Calculated properties

derived from VASP (r2SCAN) and from harmonic phonons (PBEsol) predicts that AlB2-type lutetium diboride has a volumetric heat capacity at 298 K (PBEsol, harmonic approximation) of 2.58 MJ/(m³·K).